trigonal SrGe2 by PBEsol → phonon-limited electrical resistivity at 300 K in the lowest-resistivity direction 37.14 μΩ-cm, ratio of the resistivity along the least conductive direction to that along the most conductive 2.75, phonon-limited electrical resistivity at 77 K from the Ziman formula 8.40 μΩ-cm, phonon-limited TCR at 300 K 0.36 % per K, Drude scattering time τ at 300 K 22.6 fs, plasma frequency (PBEsol) 2.14 eV
WTiC2 in P63/mmc, no. 194 by PBEsol → phonon-limited electrical resistivity at 300 K in the lowest-resistivity direction 26.97 μΩ-cm, ratio of the resistivity along the least conductive direction to that along the most conductive 1.38, phonon-limited electrical resistivity at 77 K from the Ziman formula 2.35 μΩ-cm, phonon-limited TCR at 300 K 0.49 % per K, Drude scattering time τ at 300 K 41.8 fs, plasma frequency (PBEsol) 1.99 eV
Ti3SnC2 in R3m by PBEsol → phonon-limited electrical resistivity at 300 K in the lowest-resistivity direction 9.24 μΩ-cm, ratio of the resistivity along the least conductive direction to that along the most conductive 1.81, phonon-limited electrical resistivity at 77 K from the Ziman formula 0.89 μΩ-cm, phonon-limited TCR at 300 K 0.45 % per K, Drude scattering time τ at 300 K 29.1 fs, plasma frequency (PBEsol) 3.94 eV
Pd2MgNa in P4/mmm, no. 123 by PBEsol → phonon-limited electrical resistivity at 300 K in the lowest-resistivity direction 2.59 μΩ-cm, ratio of the resistivity along the least conductive direction to that along the most conductive 1.49, phonon-limited electrical resistivity at 77 K from the Ziman formula 0.57 μΩ-cm, phonon-limited TCR at 300 K 0.35 % per K, Drude scattering time τ at 300 K 43.8 fs, plasma frequency (PBEsol) 6.20 eV
AgPd in P4/nmm, no. 129 by PBEsol → phonon-limited electrical resistivity at 300 K in the lowest-resistivity direction 3.77 μΩ-cm, ratio of the resistivity along the least conductive direction to that along the most conductive 1.12, phonon-limited electrical resistivity at 77 K from the Ziman formula 0.66 μΩ-cm, phonon-limited TCR at 300 K 0.356 % per K, Drude scattering time τ at 300 K 32.9 fs, plasma frequency (PBEsol) 6.17 eV
AcNi4Ge in P-6m2 by r2SCAN → phonon-limited electrical resistivity at 300 K in the lowest-resistivity direction 14.21 μΩ-cm, ratio of the resistivity along the least conductive direction to that along the most conductive 2.53, phonon contribution to the resistivity at 77 K (Ziman formula, r2SCAN meta-GGA) 4.26 μΩ-cm, phonon-limited temperature coefficient of resistivity α (r2SCAN, 300 K) 0.355 % per K, r2SCAN Drude scattering time τ at 300 K 17.0 fs, intraband plasma energy at the r2SCAN level 3.48 eV
AlZn in P4/nmm, no. 129 by r2SCAN → phonon-limited electrical resistivity at 300 K in the lowest-resistivity direction 3.50 μΩ-cm, ratio of the resistivity along the least conductive direction to that along the most conductive 1.56, phonon contribution to the resistivity at 77 K (Ziman formula, r2SCAN meta-GGA) 0.56 μΩ-cm, phonon-limited temperature coefficient of resistivity α (r2SCAN, 300 K) 0.373 % per K, r2SCAN Drude scattering time τ at 300 K 11.4 fs, intraband plasma energy at the r2SCAN level 10.38 eV
AcAlGe2 in P-3m1 by PBEsol → phonon-limited electrical resistivity at 300 K in the lowest-resistivity direction 39.88 μΩ-cm, ratio of the resistivity along the least conductive direction to that along the most conductive 5.17, phonon-limited electrical resistivity at 77 K from the Ziman formula 10.19 μΩ-cm, phonon-limited TCR at 300 K 0.35 % per K, Drude scattering time τ at 300 K 6.5 fs, plasma frequency (PBEsol) 3.71 eV
CoSn-type InNi by PBEsol → phonon-limited electrical resistivity at 300 K in the lowest-resistivity direction 3.46 μΩ-cm, ratio of the resistivity along the least conductive direction to that along the most conductive 6.87, resistivity of a square wire of width 8 nm at 300 K 8.5 μΩ-cm
γ-AlTi in P4/mmm, no. 123 by PBEsol → phonon-limited electrical resistivity at 300 K in the lowest-resistivity direction 16.43 μΩ-cm, ratio of the resistivity along the least conductive direction to that along the most conductive 1.80, phonon-limited electrical resistivity at 77 K from the Ziman formula 2.40 μΩ-cm, phonon-limited TCR at 300 K 0.38 % per K, Drude scattering time τ at 300 K 10.4 fs, plasma frequency (PBEsol) 4.93 eV
NiZr3Hf3Te2 in P-62m, no. 189 by r2SCAN → phonon-limited electrical resistivity at 300 K in the lowest-resistivity direction 14.31 μΩ-cm, ratio of the resistivity along the least conductive direction to that along the most conductive 28.60, phonon contribution to the resistivity at 77 K (Ziman formula, r2SCAN meta-GGA) 6.66 μΩ-cm, phonon-limited temperature coefficient of resistivity α (r2SCAN, 300 K) 0.36 % per K, r2SCAN Drude scattering time τ at 300 K 14.6 fs, intraband plasma energy at the r2SCAN level 2.89 eV
PtCdIn in P4/nmm by PBEsol → phonon-limited electrical resistivity at 300 K in the lowest-resistivity direction 5.90 μΩ-cm, ratio of the resistivity along the least conductive direction to that along the most conductive 1.21, resistivity of a square wire of width 8 nm at 300 K 16.9 μΩ-cm